unmodified copper (111), ordered monolayer of the phosphonic acid C6H7O3P (R-PO(OH)2 → RPO3H* + ½ H2, R = phenyl), 3.64 molecules per nm², 1 per cell by rev-vdW-DF2 (remark: not checked against measurements) -> grafting energy per molecule from the vapour onto the ungrafted surface (favourable when negative) -1.62 eV, energy change per unit area on reaction of the gas with the uncoated surface (negative if energy is released) -5.9 eV/nm², bare-substrate work function 5.07 eV
α-Al2O3(0001) hydroxylated to 15.3 bridge-bonded OH per nm², ordered monolayer of the silanetriol C8H20O3Si (O-H* + R-Si(OH)3 → O-Si(OH)2R* + H2O, R = octyl), 3.41 molecules per nm², 2 per cell by BEEF-vdW on rev-vdW-DF2 geometries (remark: not checked against measurements; the silanes aren't cross-linked) -> grafting energy per molecule from the vapour onto the ungrafted surface (favourable when negative) -0.45 eV
unmodified molybdenum (110), ordered monolayer of the sulfonic acid C4H10O3S (R-SO3H → RSO3* + ½ H2, R = butyl), 3.58 molecules per nm², 1 per cell by rev-vdW-DF2 (remark: not checked against measurements) -> grafting energy per molecule from the vapour onto the ungrafted surface (favourable when negative) -2.73 eV, energy change per unit area on reaction of the gas with the uncoated surface (negative if energy is released) -9.8 eV/nm², bare-substrate work function 4.86 eV